Rh2PdSi in Pnma by DFT (PBE) -> net magnetization 0.00 μ_B/atom
AgSn₂As₂ in R3̄m, rhombohedral by r2SCAN meta-GGA -> net magnetization 0.00 μ_B/atom
Zr₃Os₃Si₂B in P6̄2m, hexagonal by r2SCAN meta-GGA -> net magnetization 0.00 μ_B/atom
K₃Ti₂F₉ in P321, trigonal by r²SCAN+U -> net magnetization 0.00 μ_B/atom